Simulation summary

Calculations on cubic Mg6SnO8 (Fm-3m, no. 225) with MS1 yield a ΔHf of -2.58 eV per atom.
Calculations on rhombohedral Ge3Si7 (R3m, no. 160) with rSCAN (remark: doubtful: it includes the strain energy of another functional's geometry) yield a ΔHf of 0.01 eV per atom.
Calculations on trigonal CaScAu2Ga2 (P-3m1, no. 164) with PET-OMAD-S (machine-learned potential) yield a ΔHf of -0.76 eV per atom.
With OFR2, we obtain for Zr2AgAl (P4/mmm) a ΔHf of -0.29 eV per atom.
Calculations on trigonal GaAl5SbAs5 (P3m1, no. 156) with LDA yield a ΔHf of -0.38 eV per atom.
Calculations on orthorhombic YSc6AlN8 (Cmmm, no. 65) with GGA-PBEsol yield a ΔHf of -1.88 eV per atom.
With LAK, we obtain for orthorhombic ZrCu2 (Cmcm, no. 63) (remark: doubtful: it includes the strain energy of another functional's geometry) a ΔHf of 0.02 eV per atom.
With PET-OMAD-S+D3(BJ) (machine-learned potential), we obtain for monoclinic K2TeBr4I2 (C2/m, no. 12) a ΔHf of -1.23 eV per atom.